First-principles data

Crystal & Space group & Case & Theory & Remark & Result & measured \\
\hline
e + SrI → Sr+ + I- + e (ion-pair production, gas phase) & - & - & ωB97M-V//ωB97X-D3(BJ) & not checked against measurements; the neutral has a lower form & minimum energy thermochemically required for the reaction at 0 K 5.54 eV & - \\
the gas-phase dissociative electron attachment e⁻ + SiH3(NH2) → SiH2(NH2)⁻ + H & - & - & ωB97M-V//ωB97X-D3(BJ) & not checked against measurements & minimum energy thermochemically required for the reaction at 0 K 2.83 eV & - \\
gas-phase reaction GeMe3(NHEt) → GeMe3(NH2) + C2H4 & - & - & PBE0-D3(BJ) & not checked against measurements & enthalpy of activation at 298 K (one step) 259.0 kJ/mol; ΔS^‡ for one step at 298 K, 1 bar -5 J/(mol K) & - \\
amorphous Ga-Zn oxide (Ga:Zn = 1:5) & - & O atom (bonded to 4 Zn; 2.80 Å from the defect) at interstitial H (charge -1; as H on metal; nearest metals Zn at 1.6 Å, Zn at 1.8 Å, Zn at 1.9 Å, Zn at 3.3 Å and Zn at 3.4 Å) & HSE06 on r2SCAN geometries & such values missed their lab check; a learned potential made the glass; usually not the lowest form at this charge & ¹⁷O NMR quadrupolar coupling parameter C_Q 4.34 MHz & - \\
Cu & Fm$\bar{3}$m & 1/2⟨110⟩ edge dislocation with an O interstitial, b = 1/2⟨110⟩, line direction ⟨112⟩, slip plane (111), defect spacing of 8.7 Å along the line & r2SCAN on PBEsol geometries & this method missed its lab check & binding energy to the dislocation (positive = attractive) 0.60 eV & - \\
[In(C$_2$H$_4$N$_4$)(OH)(H$_2$O)$_4$]2+ in water & - & octahedral, singlet, ligand bound by 1 ring N, protonated at ring N; ligand, in any protonation state: 3-amino-1,2,4-triazole & B3LYP-D4/C-PCM with no outer waters & - & highest ν$_{harm}$ 3805 cm-1 & - \\
zinc blende BP & - & substitutional Sn on the B site, charge state +1, free-carrier scattering neglected, defect concentration 1 × 10²⁰ cm⁻³ & HSE06 (partly with r2SCAN force constants) + T-matrix and Boltzmann transport & the same calculation in r2SCAN missed its lab check on dopants that give free carriers; from a small supercell, whose images affect the defect strongly & average inverse relaxation time for phonon-defect scattering at 1.5 THz 0.59 ns⁻¹; average inverse relaxation time for phonon-defect scattering at 2 THz 2.5 ns⁻¹; average inverse relaxation time for phonon-defect scattering at 3 THz 55 ns⁻¹; average inverse relaxation time for phonon-defect scattering at 4 THz 570 ns⁻¹; average inverse relaxation time for phonon-defect scattering at 6 THz 60 ns⁻¹; average inverse relaxation time for phonon-defect scattering at 8 THz 110 ns⁻¹ & - \\
WSi$_2$ & I4/mmm & (102) surface plane, outer planes as cut: W/Si/Si/W at depths of 0.0/0.4/0.8/1.2 Å, axes: 3.2 × 3.2 × 7.9 Å & rev-vdW-DF2 & not checked against measurements & WF 4.4 eV & WSi2 (I4/mmm): work function = 4.7 eV (approximate mid-value of reported values) \\
initially uncovered monoclinic-phase HfO$_2$ ($\bar{1}$11) facet following adsorption of 0.8 HF per square nanometre & - & 1.31 nm² supercell & r2SCAN+rVV10 & a rebuilt layer, which a real surface needn't reach & ⟨q$_{Bader}$⟩, added H, CN_O = 1 0.57 e; mean H-O bond distance for added H coordinated to 1 O 0.964 Å & - \\
non-crystalline Si$_3$N$_4$ & - & reaction Si-N + H2S → Si-SH + H-N of one molecule with one Si-N bond, average of 3 typical bonds & rev-vdW-DF2 on r2SCAN+rVV10 geometries & barely checked against measurements; a learned potential made the glass; probably about 0.2 eV too low, to judge by coupled cluster on molecules; many such bonds gave no path; at some sites the attacked bond doesn't fully break; at some sites the search may have missed a lower form; at some sites a higher saddle may lie on the way & TS energy (relative to the isolated molecule and bare glass) 4.58 eV & - \\
clean Mo(110) surface & - & reaction Ru(EtCp)2 → C14H17Ru* + H* (by C-H scission; Ru(EtCp)2 = bis(ethylcyclopentadienyl)ruthenium) at a full inhibitor layer of trimethoxy(propyl)silane (bound by Si(nPr)(OMe)3 → SiC5H13O2* + CH2O* + ½ H2; 2.0 per nm²), surface cell area 1.54 nm², p = 10 Pa & transition-state theory on optB88-vdW//r2SCAN+rVV10 & not checked against measurements; an unconfirmed saddle; assumes that the H is carried off; with estimated vibrations & log10(net TOF / s⁻¹) at 150 °C, without competing reactions -1.7; log10(net TOF / s⁻¹) at 250 °C, without competing reactions -1.7; log10(net TOF / s⁻¹) at 350 °C, without competing reactions -1.6 & - \\
dissociation of adsorbed SiHI into adsorbed SiI and an adsorbed H atom on Ni-terminated δ-Ni$_2$Si(100) (axes b < a < c) & - & - & harmonic transition-state theory on r2SCAN+rVV10//rev-vdW-DF2 & the same calculation in rev-vdW-DF2 missed its lab check on barriers; a bond is so stretched that an adsorbate may be little more than its pieces & log10 of the backward rate constant in site⁻¹ s⁻¹ at 300 °C and unit coverages 11.8 & - \\